Calculated properties

compound & space group & case & theory & remark & result \\
\hline
ZnInGaO$_4$ & R3m & $\mathrm{Hf_{Ga}}$ defect, ordered approximant, 1e20 defects/cc, each with charge +1, excl. free-carrier scattering, directional avg. & HSE06 (partly with r2SCAN force constants) + T-matrix and Boltzmann transport & the same calculation in r2SCAN missed its lab check on dopants that give free carriers; the defect's scattering is probably a little low; the real, disordered material conducts heat much less well; probably a little high, from the phonon mesh & loss of lattice thermal conductivity (LTC) at 300 K 15 %; 1/κ$_{defective}$ − 1/κ$_{pristine}$ at 300 K 7.1 m K/kW \\
3C-SiC & F$\bar{4}$3m & $\mathrm{Ru_{Si}}$ defect, neutral point defects, number density 1·10²⁰ cm⁻³ & PBEsol (partly with r2SCAN force constants) + T-matrix and Boltzmann transport & the same calculation in r2SCAN missed its lab check; may not be converged in the phonon mesh; from a small supercell, whose images affect the defect strongly & loss of lattice thermal conductivity (LTC) at 300 K 58 %; 1/κ$_{defective}$ − 1/κ$_{pristine}$ at 300 K 2.9 m K/kW \\
α-Al$_2$O$_3$ & R$\bar{3}$c & $\mathrm{Re_{Al}}$ defect, charge state +1, 3 unpaired electrons, free-carrier scattering neglected, defect concentration 1 × 10²⁰ cm⁻³, directionally averaged & HSE06 (partly with r2SCAN force constants) + T-matrix and Boltzmann transport & the same calculation in r2SCAN missed its lab check on dopants that give free carriers; the defect's scattering is probably a little low; leaves out scattering by the defect's spin or reorientation; may not be converged in the phonon mesh & loss of lattice thermal conductivity (LTC) at 300 K 34 %; 1/κ$_{defective}$ − 1/κ$_{pristine}$ at 300 K 14 m K/kW \\
ZB GaAs & - & $\mathrm{Ba_{Ga}}$ defect, 1×10²⁰ cm⁻³ defects in the -1 charge state, Ba displaced from the lattice site on relaxation, without phonon–carrier scattering & r2SCAN + T-matrix and Boltzmann transport & this method missed its lab check on dopants that give free carriers; the defect's scattering is probably a little low; rough, as an atom is too loosely held to be harmonic & loss of lattice thermal conductivity (LTC) at 300 K 66 %; 1/κ$_{defective}$ − 1/κ$_{pristine}$ at 300 K 45 m K/kW \\
diamond (C) & - & $\mathrm{Cd_{C}}$ defect, defect conc. 1E20/cm3, q = +1, 3 unpaired e⁻, excl. free-carrier scattering & PBEsol (partly with r2SCAN force constants) + T-matrix and Boltzmann transport & the same calculation in r2SCAN missed its lab check on dopants that give free carriers; leaves out scattering by the defect's spin or reorientation; from a small supercell, whose images affect the defect strongly & loss of lattice thermal conductivity (LTC) at 300 K 79 %; 1/κ$_{defective}$ − 1/κ$_{pristine}$ at 300 K 1.6 m K/kW \\
wurtzite AlN & - & $\mathrm{C_{Al}}$ defect, charge state -1, off-center C, free-carrier scattering neglected, defect concentration 1×10²⁰ cm⁻³, directionally averaged & HSE06 (partly with r2SCAN force constants) + T-matrix and Boltzmann transport & the same calculation in r2SCAN missed its lab check on dopants that give free carriers; the defect's scattering is probably a little low & loss of lattice thermal conductivity (LTC) at 300 K 48 %; 1/κ$_{defective}$ − 1/κ$_{pristine}$ at 300 K 2.7 m K/kW \\
α-BeO & - & $\mathrm{Li_{Be}}$ defect, direction-averaged, q = -1, n$_{def}$ = 1e20 cm⁻³, carrier-phonon scattering not included & r2SCAN + T-matrix and Boltzmann transport & this method missed its lab check on dopants that give free carriers; the defect's scattering is probably a little low & loss of lattice thermal conductivity (LTC) at 300 K 34 %; 1/κ$_{defective}$ − 1/κ$_{pristine}$ at 300 K 1.4 m K/kW \\
zinc blende InAs & - & $\mathrm{Te_{As}}$ defect, 1E20 defects/cc, defect charge +1, free-carrier scattering off & PBEsol (partly with r2SCAN force constants) + T-matrix and Boltzmann transport & the same calculation in r2SCAN missed its lab check on dopants that give free carriers; the defect's scattering is probably a little low; the host's gap nearly or wholly closes in this functional & loss of lattice thermal conductivity (LTC) at 300 K 26 %; 1/κ$_{defective}$ − 1/κ$_{pristine}$ at 300 K 17 m K/kW \\
α-Ga$_2$O$_3$ & R$\bar{3}$c & $\mathrm{Ti_{Ga}}$ defect, direction-averaged, q = +1, n$_{def}$ = 1e20 cm⁻³, carrier-phonon scattering not included & r2SCAN + T-matrix and Boltzmann transport & this method missed its lab check on dopants that give free carriers; the defect's scattering is probably a little low & loss of lattice thermal conductivity (LTC) at 300 K 3.3 %; 1/κ$_{defective}$ − 1/κ$_{pristine}$ at 300 K 2.1 m K/kW \\
diamond cubic Si & - & $\mathrm{Er_{Si}}$ defect, 1×10²⁰ cm⁻³ defects in the -1 charge state, Er displaced from the lattice site on relaxation, without phonon–carrier scattering & PBEsol (partly with r2SCAN force constants) + T-matrix and Boltzmann transport & the same calculation in r2SCAN missed its lab check on dopants that give free carriers; from a small supercell, whose images affect the defect strongly; rough, as it relaxed to another structure than r2SCAN's; that move may be an artifact of one k-point; rough, as its distortion may be an artifact of one k-point & loss of lattice thermal conductivity (LTC) at 300 K 77 %; 1/κ$_{defective}$ − 1/κ$_{pristine}$ at 300 K 25 m K/kW \\
cubic AlSb & - & $\mathrm{In_{Al}}$ defect, neutral point defects, number density 1·10²⁰ cm⁻³ & PBEsol (partly with r2SCAN force constants) + T-matrix and Boltzmann transport & the same calculation in r2SCAN missed its lab check & loss of lattice thermal conductivity (LTC) at 300 K 42 %; 1/κ$_{defective}$ − 1/κ$_{pristine}$ at 300 K 18 m K/kW \\
beta-Si3N4 & P63/m & Al on Si's site, charge -1, no free-carrier scattering, 1e20 defects/cm³, averaged over directions & HSE06 (partly with r2SCAN force constants) + T-matrix and Boltzmann transport & the same calculation in r2SCAN missed its lab check on dopants that give free carriers; the defect's scattering is probably a little low; this method makes the pure crystal's conductivity far too high; a defect's relative effect may be much too large & loss of lattice thermal conductivity (LTC) at 300 K 21 % \\
bixbyite In$_2$O$_3$ & Ia$\bar{3}$ & $\mathrm{Cu_{In}}$ defect, indium site of point symmetry S$_6$, charge-neutral, total spin moment 2 μ$_B$ per defect, defect density 1e20 cm⁻³ & HSE06 (partly with r2SCAN force constants) + T-matrix and Boltzmann transport & the same calculation in r2SCAN missed its lab check; leaves out scattering by the defect's spin or reorientation & loss of lattice thermal conductivity (LTC) at 300 K 3.7 %; 1/κ$_{defective}$ − 1/κ$_{pristine}$ at 300 K 3.0 m K/kW \\
zinc blende BP & - & $\mathrm{Sb_{P}}$ defect, neutral point defects, number density 1·10²⁰ cm⁻³ & r2SCAN + T-matrix and Boltzmann transport & this method missed its lab check & loss of lattice thermal conductivity (LTC) at 300 K 68 %; 1/κ$_{defective}$ − 1/κ$_{pristine}$ at 300 K 4.5 m K/kW \\
zinc blende BN & - & $\mathrm{Ni_{i}}$ defect, neutral point defects, number density 1·10²⁰ cm⁻³ & HSE06 (partly with r2SCAN force constants) + T-matrix and Boltzmann transport & the same calculation in r2SCAN missed its lab check & loss of lattice thermal conductivity (LTC) at 300 K 75 %; 1/κ$_{defective}$ − 1/κ$_{pristine}$ at 300 K 3.3 m K/kW \\
MgO & Fm-3m & interstitial Cu, charge +1, no free-carrier scattering, 1e20 defects/cm³ & HSE06 (partly with r2SCAN force constants) + T-matrix and Boltzmann transport & the same calculation in r2SCAN missed its lab check on dopants that give free carriers; the defect's scattering is probably a little low; may not be converged in the phonon mesh; rough, as an atom is too loosely held to be harmonic & loss of lattice thermal conductivity (LTC) at 300 K 39 %; 1/κ$_{defective}$ − 1/κ$_{pristine}$ at 300 K 11 m K/kW \\